Simulation summary

La27Pt17Pb (P1) was studied in r²SCAN, where its calculated density equals 9.45 g/cm^3, its ΔE vs. competing phases equals 29 meV atom⁻¹, its E_coh equals 5.59 eV/atom and its density of states at the Fermi energy equals 0.95 per eV per atom.
Sb3TeS6 (P2_1/m) was studied in r²SCAN+rVV10, where its calculated density equals 4.29 g/cm^3, its ΔE vs. competing phases equals 102 meV atom⁻¹, its E_coh equals 3.07 eV/atom and its density of states at the Fermi energy equals 0.05 per eV per atom.
Within r²SCAN, Ti3Zr5Pb8O24 (Pm) is found to have a calculated density of 7.85 g/cm^3, a ΔE vs. competing phases of 35 meV atom⁻¹ and an E_coh of 5.96 eV/atom.
Within r²SCAN, Zr3La2Ca3S12 (P-62m) (no spin) is found to have a calculated density of 3.83 g/cm^3 and an E_coh of 5.52 eV/atom.
Within r²SCAN, Cd2AgTlSe4 (I-42m) is found to have a calculated density of 6.10 g/cm^3, a ΔE vs. competing phases of 7 meV atom⁻¹ and an E_coh of 2.65 eV/atom.
α-Ta3Ge was studied in r²SCAN, where its calculated density equals 14.79 g/cm^3, its ΔE vs. competing phases equals 19 meV atom⁻¹, its E_coh equals 7.25 eV/atom and its density of states at the Fermi energy equals 0.61 per eV per atom. In experiments on Ta3Ge (I-4), the density is 14.83 g/cm³ (Fe3P type, X-ray density, X-ray powder diffraction).
TiKIO6 (P312) was studied in r²SCAN, where its calculated density equals 3.77 g/cm^3, its ΔE vs. competing phases equals -2 meV atom⁻¹ and its E_coh equals 4.31 eV/atom.
InPt5 (Cmmm) was studied in r²SCAN, where its calculated density equals 19.00 g/cm^3, its ΔE vs. competing phases equals 4 meV atom⁻¹, its E_coh equals 5.42 eV/atom and its density of states at the Fermi energy equals 0.97 per eV per atom.
Ta2Be3 (Cmcm) was studied in r²SCAN, where its calculated density equals 10.70 g/cm^3, its ΔE vs. competing phases equals 28 meV atom⁻¹, its E_coh equals 5.67 eV/atom and its density of states at the Fermi energy equals 0.37 per eV per atom.
Within r²SCAN, Gd4N2S3 (C2/m) is found to have a calculated density of 6.34 g/cm^3, a ΔE vs. competing phases of -30 meV atom⁻¹ and an E_coh of 6.00 eV/atom.
Within r²SCAN, zinc tin nitride (P3m1) is found to have a calculated density of 7.23 g/cm^3, a ΔE vs. competing phases of 132 meV atom⁻¹ and an E_coh of 3.53 eV/atom.
V3Ti2Li3O10 (C2/m) was studied in r²SCAN+U, where its calculated density equals 3.89 g/cm^3 and its ΔE vs. competing phases equals 56 meV atom⁻¹.
CrBa15P48 (P1) was studied in r²SCAN+rVV10, where its calculated density equals 3.78 g/cm^3, its ΔE vs. competing phases equals 52 meV atom⁻¹ and its E_coh equals 4.01 eV/atom.
nickel was studied in r²SCAN, where its calculated density equals 9.28 g/cm^3, its ΔE vs. competing phases equals -1 meV atom⁻¹, its E_coh equals 4.63 eV/atom and its density of states at the Fermi energy equals 1.17 per eV per atom. As measured, Ni (Fm-3m) has a density of 8.91 g/cm³ (fcc, 298 K) and a cohesive energy of 4.45 eV per atom.
Within r²SCAN, Hf5N4 (R-3m) is found to have a calculated density of 13.61 g/cm^3, a ΔE vs. competing phases of 65 meV atom⁻¹, an E_coh of 7.34 eV/atom and a density of states at the Fermi energy of 0.46 per eV per atom.
Within r²SCAN+rVV10, IrTeI (Pmmn) is found to have a calculated density of 8.66 g/cm^3, an E_coh of 4.07 eV/atom and a density of states at the Fermi energy of 0.129 per eV per atom.
CuGeAs2 (I-42d) was studied in r²SCAN, where its calculated density equals 5.59 g/cm^3, its ΔE vs. competing phases equals 33 meV atom⁻¹, its E_coh equals 3.40 eV/atom and its density of states at the Fermi energy equals 0.52 per eV per atom.
ordered Ga0.2Al0.8Sb (Imm2) was studied in r²SCAN+rVV10, where its calculated density equals 4.50 g/cm^3, its ΔE vs. competing phases equals 2 meV atom⁻¹ and its E_coh equals 3.42 eV/atom.
BaZn(SeO3)2 (P21/c) was studied in r²SCAN, where its calculated density equals 4.61 g/cm^3, its ΔE vs. competing phases equals -1 meV atom⁻¹ and its E_coh equals 4.19 eV/atom.
Co3Fe2Mn (P4/mmm) was studied in OFR2, where its calculated density equals 8.43 g/cm^3 and its density of states at the Fermi energy equals 0.23 per eV per atom.
Within r²SCAN+rVV10, germanium(IV) selenide (P4_2/nmc) is found to have a calculated density of 4.99 g/cm^3, a ΔE vs. competing phases of 31 meV atom⁻¹ and an E_coh of 3.43 eV/atom. Measurements on GeSe2 (orthorhombic) find a density of 4.345 g/cm³. Measurements on GeSe2 (phase not stated) find a cohesive energy of 3.14 eV per atom (heats of formation).
Within r²SCAN, tetragonal lanthanum carbide (I4/mmm) is found to have a calculated density of 5.26 g/cm^3, a ΔE vs. competing phases of -16 meV atom⁻¹, an E_coh of 6.71 eV/atom and a density of states at the Fermi energy of 0.33 per eV per atom. As measured, it has a density of 5290 kg/m³ (CaC2 type).
Ga29Mn6 (P-1) was studied in r²SCAN, where its calculated density equals 6.70 g/cm^3, its ΔE vs. competing phases equals 51 meV atom⁻¹, its E_coh equals 2.97 eV/atom and its density of states at the Fermi energy equals 0.18 per eV per atom.
Within r²SCAN+U, Mo8O15 (Pmm2) is found to have a calculated density of 6.02 g/cm^3 and a density of states at the Fermi energy of 0.131 per eV per atom.